Li₂Ni₂(SO₄)₃ [C2/c, monoclinic]; r²SCAN+U; energy of formation -1.70 eV/atom
TiMoMnRu₃Ga₂ [Cmme, orthorhombic]; r2SCAN meta-GGA; energy of formation -0.42 eV/atom
TiTaMn₂ [Fm-3m, cubic]; DFT (PBEsol); energy of formation -0.27 eV/atom
CuFeO(AsO₄) [C2/c, monoclinic]; r2SCAN meta-GGA; energy of formation -1.26 eV/atom
Fe2In3GaO9 [Cmcm]; r²SCAN+U+rVV10; energy of formation -1.90 eV/atom
NiWO4 [P312]; r²SCAN+U; energy of formation -1.88 eV/atom; vs measured: NiWO4 (monoclinic, P2/c): formation enthalpy = -1128.8 kJ/mol (298 K)
Zn₂GaSbN₄ [Pm, monoclinic]; r²SCAN+rVV10; energy of formation -0.07 eV/atom
CaFe10O16 [C2221]; r²SCAN+U; energy of formation -1.79 eV/atom
MgSiO₃ [Fmmm, orthorhombic]; r2SCAN meta-GGA; energy of formation -2.88 eV/atom; vs measured: MgSiO3 (phase not stated): formation enthalpy = -1548 kJ/mol (298 K)
BeB2 [F-43m]; r2SCAN meta-GGA; energy of formation -0.01 eV/atom; vs measured: BeB2 (phase not stated): formation enthalpy = -15.5 kcal/mol (298 K)
NiCu₂GeP₄ [I-4, tetragonal]; r²SCAN+rVV10; energy of formation 0.00 eV/atom
MgMo2O7 [C2]; r2SCAN meta-GGA; energy of formation -2.30 eV/atom
Ni₂TiSiO₆ [P2₁/c, monoclinic]; r²SCAN+U; energy of formation -2.37 eV/atom
Rb₂TiIr₃O₁₂ [R-3m, rhombohedral]; r2SCAN meta-GGA; energy of formation -1.38 eV/atom
Tl₅PbSi₃ [I4/mmm, tetragonal]; r2SCAN meta-GGA; energy of formation 0.27 eV/atom
TaVI6 [Fdd2]; r2SCAN meta-GGA; energy of formation -0.63 eV/atom
RbCe₃HgO₇ [C2/m, monoclinic]; r2SCAN meta-GGA; energy of formation -2.96 eV/atom
YHfSnN₃ [P3m1, trigonal]; r²SCAN+rVV10; energy of formation -1.26 eV/atom
YCo₃Ti₂N₄ [C2/m, monoclinic]; r2SCAN meta-GGA; energy of formation -1.08 eV/atom
In₂SiTe₅ [C222₁, orthorhombic]; r²SCAN+rVV10; energy of formation -0.28 eV/atom
Zr2GeO2 [Pmma]; r2SCAN meta-GGA; energy of formation -2.54 eV/atom
Li6Ni2CuN3 [R-3]; r2SCAN meta-GGA; energy of formation -0.39 eV/atom
ZnHfRuO₆ [P321, trigonal]; r2SCAN meta-GGA; energy of formation -1.93 eV/atom
FeBSe₃ [C2/m, monoclinic]; r²SCAN+rVV10; energy of formation -0.16 eV/atom